DFT results

AlFeBi₂O₆ (space group R3) / MACE-MPA-0 (machine-learned potential) (remark: not the ground state) / polycrystalline shear modulus in the Voigt-Reuss-Hill approximation 48.39 GPa / E_VRH 125.8 GPa / C11 220.6 GPa / C12 106.4 GPa / C13 38.21 GPa / C33 164.9 GPa
In2O (space group Pn-3m) / PBE+D3+SOC / theoretical band gap 0.00 eV
Sc2Ge2Te5 (space group P-3m1) / rev-vdW-DF2 / volume 28.5 Å^3/atom
LuScSi2O7 (space group C2) / DFT-PBEsol / polycrystalline shear modulus in the Voigt-Reuss-Hill approximation 68.05 GPa / E_VRH 178.4 GPa / Poisson's ratio (Hill) 0.311 / longitudinal wave speed cL in a polycrystal 7.103 km/s / transverse sound velocity vt of the polycrystalline aggregate 3.723 km/s